{"compound": "the reaction (CH3)2NNH2* → N(CH3)2* + NH2* on Ru(0001) precovered with 2.5 acac per nm²", "system": "1.59 nm² cell, acac: acetylacetonate", "method": "RPBE//rev-vdW-DF2", "remark": "the clean surface's cell may differ in width", "energy of the transition state less that on the clean surface, both relative to the gas [eV]": 0.66}
{"compound": "zinc blende Si0.5Ge0.5", "system": "defect pair of interstitial O and substitutional P on the Ge site (O_i–P_Ge), an ordered alloy, charge 0, spin 1/2, about Cs symmetry, nucleus: P with 1 O at 1.59 Å and 3 Si at 2.31 to 2.32 Å, part of the defect and with the most spin", "method": "HSE06", "remark": "this charge is never the stable one; probably depends on the cell's size; sensitive to the k-mesh; the isotropic part lacks core polarization", "isotropic ³¹P hyperfine coupling a [MHz]": 360, "axial ³¹P hyperfine coupling b (A∥ = a + 2b) [MHz]": 32.4}
{"compound": "an N vacancy with added O near the interface of SiO2 on Si3N4", "system": "0.7 Å into the amorphous Si3N4 from interface 1", "method": "HSE06", "remark": "one site in one model; shallow levels aren't counted", "stable charge with the Fermi level at the VBM of amorphous Si3N4 [e]": 1, "stable charge with the Fermi level at the CBM of amorphous Si3N4 [e]": -1}
{"compound": "sandwich of m-phase HfO2(010) between molybdenum (110) slabs (oxygen content raised by 5.6 atoms per nm²)", "system": "Hf atom (bonded to 1 N at 2.03 Å and 5 O at 2.11 to 2.21 Å; bonded to the added N; 3.2 Å into the monoclinic HfO2(010) from the electrode's outer plane) at N on O's site (4.5 Å into the monoclinic HfO2(010) from the electrode's outer plane) in a stack", "method": "r2SCAN ΔSCF", "remark": "atoms' shifts narrowly missed their lab check; one small model of the interface; without the defect, a final state screened by an electron from the metal, up to 1 eV under the poorly screened one; the frozen core made Hf's shifts 21% too large in test molecules", "core-level Hf 4f binding-energy shift (relative to the same atom without the defect) [eV]": -0.49}
{"compound": "Mo3 Si1", "space_group": "Pm-3n", "system": "Be impurity, chemical-potential range limited by precipitation of the pure elements or by vacancies forming spontaneously, without other compounds as competing phases", "method": "RPBE on r2SCAN geometries", "remark": "the same calculation in r2SCAN missed its lab check; this route is in doubt", "equilibrium activation energy of diffusion by Mo vacancies, from its most stable site (Mo-rich) [eV]": 5.03, "equilibrium activation energy of diffusion by Mo vacancies, from its most stable site (Si-rich) [eV]": 2.99}
{"compound": "reaction Ir(cod)(Cp)* + O* → Ir(cod)* + cyclo[CH(O)CHCHCHCH]* on Ir(211)", "system": "cod: 1,5-cyclooctadiene", "method": "harmonic transition-state theory on optB88-vdW//rev-vdW-DF2", "remark": "the same calculation in rev-vdW-DF2 missed its lab check on barriers; the saddle is only one stage's, and another may be higher; the barrier may be far too high, as the path may not begin at the reactant's lowest pose; DFT didn't follow the whole path", "log10 of the backward rate constant in s⁻¹ (300 °C, per site at unit coverages)": -18.8}
{"compound": "O vacancy with one H inside, in amorphous InWO (cation ratio In:W = 14:1)", "system": "site-averaged", "method": "DD-PBE0", "remark": "a learned potential made the glass; not checked against measurements; only 4 of 12 sites gave a value; in r2SCAN it would probably ionise first at some sites", "lowest single-hop barrier (charge +1, the O about the H rearrange) [eV]": 0.48}
{"compound": "(110) face of bare molybdenum", "system": "ordered monolayer of the alcohol C10H5F17O (R-OH → RO* + ½ H2, R = 1H,1H,2H,2H-perfluorodecyl), 3.58 molecules per square nanometre, with 1 in the computational cell", "method": "rev-vdW-DF2", "remark": "this kind of calculation missed its lab check; such changes were mostly too negative", "change in work function on coating [eV]": 0.22}
{"compound": "the reaction Rh(acac)(cod)* → Rh(acac)* + cod* on Rh(111) precovered with 10.2 H per nm²", "system": "1.57 nm² cell, acac: acetylacetonate, cod: 1,5-cyclooctadiene", "method": "harmonic transition-state theory on r2SCAN+rVV10//rev-vdW-DF2", "remark": "the same calculation in rev-vdW-DF2 missed its lab check on clean surfaces' barriers; only an estimate, as no saddle converged; the slab's lower magnetic state isn't used; may be too fast, as any rise to the separated fragments isn't counted", "log10 of the forward rate constant in s⁻¹ (200 °C)": -6.6, "log10 of the forward rate constant in s⁻¹ (300 °C)": -2.6, "log10 of the forward rate constant in s⁻¹ (400 °C)": 0.2, "log10 of the reaction probability per collision from the gas (300 °C, if the layer doesn't block it)": 0.0}
{"compound": "bare GaAs(110) surface", "system": "O atom (in H2O; bonded to 2 H, and to Ga of the surface; donating an H bond to O) of reacted H2O2 (split into H2O (on Ga) and O (on As and Ga)), surface coverage 0.74 nm⁻²", "method": "r2SCAN ΔSCF on r2SCAN+rVV10 geometries", "remark": "its lab check passed, but had no case like this; other products may be lower", "core-level O 1s binding energy (from the vacuum level of the adsorbate-free surface, calibrated to one measured line) [eV]": 538.51}
{"compound": "P diffusion along the Mo(110)/Ti-terminated TiN(111) coincidence interface", "system": "coincidence-site match of 14:13 surface cells, θ = 0.8°, TiN strain 0.2%, -2.7%", "method": "r2SCAN", "remark": "this method missed its lab check; an idealized interface", "activation energy including any defect formation (along [-111]) [eV]": 3.45, "activation energy including any defect formation (along [1-12]) [eV]": 3.45, "activation energy in the easiest direction minus the bulk's [eV]": -0.59, "activation energy in the easiest direction minus the bulk's, plus the segregation energy [eV]": -1.49}
{"compound": "β-SiC", "system": "defect pair of substitutional B on the C site and substitutional B on the C site (BC–BC), 3C polytype, charge -1, spin 1/2, about C2v symmetry, nucleus: B with 4 Si at 1.92 to 1.97 Å, part of the defect and with the most spin, mean of 2 alike", "method": "DD-PBE0 on HSE06 geometries", "isotropic ¹¹B hyperfine coupling a [MHz]": 20.6, "axial ¹¹B hyperfine coupling b (A∥ = a + 2b) [MHz]": 16.6, "quadrupole coupling eQVzz/h of ¹¹B [MHz]": 1.42, "net spin on the atom (in its Voronoi cell) [electrons]": 0.232}
{"compound": "monoclinic ZrO2", "space_group": "P21/c", "system": "defect pair of substitutional Ga on the Zr site and substitutional C on the O site (GaZr–CO), defect charge +2, S = 1/2, O position (3 × Zr, d_avg = 2.09 Å), ~C1 point symmetry", "method": "HSE06", "net spin on all the C atoms [electrons]": 0.48, "net spin on all the Ga atoms [electrons]": 0.03, "net spin on all the O atoms [electrons]": 0.29, "net spin on all the Zr atoms [electrons]": 0.20}
{"compound": "alpha-Al2O3", "system": "defect pair of substitutional Y on the Al site and substitutional La on the Al site (YAl–LaAl), charge +2, spin 1, about C1 symmetry, nucleus: O with 3 Al at 1.86 to 1.92 Å, 1 O at 2.11 Å and 1 La at 2.24 Å, 2.11 Å from the atom with the most spin", "method": "HSE06", "isotropic ¹⁷O hyperfine coupling a [MHz]": -35.2, "axial ¹⁷O hyperfine coupling b (A∥ = a + 2b) [MHz]": -27.3, "quadrupole coupling eQVzz/h of ¹⁷O [MHz]": -4.55, "field-gradient asymmetry η": 0.30, "net spin on the atom (in its Voronoi cell) [electrons]": 0.317, "net s spin on the atom (in its PAW sphere) [electrons]": 0.011}
{"compound": "amorphous Ga-Zn oxide (Ga:Zn = 1:1)", "system": "Zn atom (with a share of the trapped electrons; neighbours O at 1.95, 2.04 and 2.34 Å; nearest metal Ga at 2.41 Å; 2.73 Å from the defect) at interstitial H (charge -1; as a hydroxyl; nearest metals Zn at 2.2 Å, Ga at 2.5 Å, Zn at 2.5 Å, Zn at 2.7 Å and Ga at 3.0 Å)", "method": "r2SCAN", "remark": "not checked against measurements; a learned potential made the glass; metals trap two of the electrons; without the cell's charged background, about 0.2 eV higher per unit of positive charge; with the core hole its sign may differ", "initial-state Zn 1s binding-energy shift (relative to its element's mean in the defect-free film) [eV]": 0.28, "initial-state Zn 1s binding-energy shift (relative to the same atom without the defect) [eV]": 0.22}
{"compound": "reaction ZrCp2Cl* + AlH3Cl* → ZrHCp2Cl* + AlH2Cl* on Al-terminated D023-ZrAl3(110)", "method": "harmonic transition-state theory on r2SCAN+rVV10//rev-vdW-DF2", "remark": "the same calculation in rev-vdW-DF2 missed its lab check on barriers; the path may rise further; the barrier may be far too high, as the path may not begin at the reactant's lowest pose; only an estimate, as no saddle converged; further bonds break past the saddle", "log10 of the forward rate constant in s⁻¹ (200 °C, per site at unit coverages)": 5.0, "log10 of the forward rate constant in s⁻¹ (300 °C, per site at unit coverages)": 6.4, "log10 of the forward rate constant in s⁻¹ (400 °C, per site at unit coverages)": 7.4, "log10 of the backward rate constant in s⁻¹ (300 °C, per site at unit coverages)": 1.5}
{"compound": "amorphous SiO2 surface with OH at an areal density of 4.1 nm⁻²", "system": "O atom (in C8H20HfO4; bonded to C and Hf; one of 3 alike) of reacted Hf(OEt)4 (split into C6H15HfO3 (on O) and C2H5O (on Si)), surface coverage 0.34 nm⁻²", "method": "r2SCAN ΔSCF on r2SCAN+rVV10 geometries", "remark": "not checked against measurements; one small patch, and a learned potential made the glass; the surface is metastable, as it has a lower form; other products may be lower", "core-level O 1s binding-energy shift (relative to O bonded to C and Hf in gaseous Hf(OEt)4, a mean over 4 such atoms) [eV]": -0.34, "initial-state part of the O 1s shift (relative to O bonded to C and Hf in gaseous Hf(OEt)4, a mean over 4 such atoms) [eV]": 0.24, "final-state (screening) part of the O 1s shift (relative to O bonded to C and Hf in gaseous Hf(OEt)4, a mean over 4 such atoms) [eV]": -0.58}
{"compound": "substitutional P on the Ni site at the coincidence-site interface of Si-terminated NiSi2(111) and Ta-terminated WC-structured TaN(0001)", "system": "one solute per 0.88 nm² of interface, lattice-matched at 7:12 surface cells with a 10.9° twist, mismatch strain of -1% and -1% taken up by TaN", "method": "PBEsol", "remark": "not checked against measurements; an idealized interface, with no sites tried inside the TaN; the solute relaxes over 1 Å off that site", "segregation energy from a substitutional site in bulk NiSi2 (negative if bound) (most stable site) [eV]": -1.46}
{"compound": "Si-terminated HfSi(210) (lattice constants b < c < a) with adsorbed SiBr3CH3", "method": "RPBE//rev-vdW-DF2", "remark": "the same calculation in rev-vdW-DF2 missed its lab check", "adsorption energy (negative if bound) [eV]": 0.07, "formation energy (against CH4(g), SiH4(g), HBr(g) and H2(g)) [eV]": -1.79}
{"compound": "free-standing rutile (P42/mnm) GeO2(110) slab with 6 cation layers", "system": "N-doped on O sites in a 2×1 cell, 2 N and 1 O vacancy per 36 Å² cell, bare, dopants in the second cation layer", "method": "one-shot HSE06 on r2SCAN+rVV10 orbitals and geometries", "remark": "not checked against measurements; the k-mesh can miss a band edge", "ionisation energy (face near the dopants) [eV]": 6.85, "ionisation energy (far face) [eV]": 8.52, "electron affinity (face near the dopants) [eV]": 4.99, "electron affinity (far face) [eV]": 6.67, "calculated band gap (counting any surface states) [eV]": 1.85}
{"compound": "the aqueous oxidation of the Ge-Ge bond of GeH(GeH3)2-GeH3 (a cluster model of germanium) by ClO⁻", "system": "3 further explicit waters, etchant at 1 mol/L, one-step oxidation", "method": "PBE0-D3(BJ)/SMD//B3LYP-D4", "remark": "this method missed its lab check; only the oxidant's O transfer was searched, and its Cl transfer may be much faster; ωB97M-V's barriers for Ge and SiGe are far above those from measured etch rates", "Gibbs energy barrier at 25 °C (largest rise from the reactants or any minimum reached first) [kJ/mol]": 110.1, "log10 of the Eyring rate per bond in s⁻¹ (25 °C, 1 mol/L of etchant)": -6.5}
{"compound": "clean InP(110) surface", "system": "reaction Bi(CH3)3(g) → Bi(CH3)2* + CH3* (dissociative adsorption; Bi(CH3)2 goes to the P atom and CH3 to the In atom) at two bonded surface atoms (bare In and bare P), simulation box cross-sectional area: 1.47 nm2", "method": "r2SCAN+rVV10", "remark": "charges from the smooth valence density", "total Bader charge of the atoms that came from the gas (at the transition state) [e]": 0.13, "total Bader charge of the atoms that came from the gas (with the products adsorbed) [e]": -0.04}
{"compound": "C", "space_group": "Fd-3m", "system": "defect pair of a single vacancy and Ge on a lattice site (VC–GeC), charge -1, spin 1/2, about C2h symmetry, nucleus: C with 4 C at 1.52 to 1.56 Å, 1.52 Å from the atom with the most spin, mean of 4 alike", "method": "DD-PBE0 on HSE06 geometries", "isotropic ¹³C hyperfine coupling a [MHz]": -6.66, "axial ¹³C hyperfine coupling b (A∥ = a + 2b) [MHz]": 1.56, "net spin on the atom (in its Voronoi cell) [electrons]": 0.006}
{"compound": "wurtzite AlN", "space_group": "P63mc", "system": "Ti on Al's site next to Zr on Al's site, charge 0, spin 1, about Cs symmetry, nucleus: Zr with 5 N at 2.03 to 2.70 Å, part of the defect, 2.81 Å from the atom with the most spin", "method": "HSE06", "remark": "hardly checked against measurements for such a metal; the ground state is unsure; the orbital term is left out, and may be large; the isotropic part lacks core polarization", "axial ⁹¹Zr hyperfine coupling b (A∥ = a + 2b) [MHz]": -4.84}